First-principles data

Q: What does DFT (PBEsol) give for AlGaNa2O4 (space group I-4)?
A: The energy of formation is -2.27 eV per atom.

Q: What does r2SCAN+rVV10 give for Ge2NbO6Ru (space group R3)?
A: The energy of formation is -1.74 eV per atom.

Task: estimate the BEEF-vdW result for InRbSe (space group Cmcm).
Answer: energy of formation -0.82 eV per atom

Q: What does DFT-LDA give for CoO3Ta (space group R-3) (remark: doubtful: it includes the strain energy of another functional's geometry)?
A: The energy of formation is -2.13 eV per atom.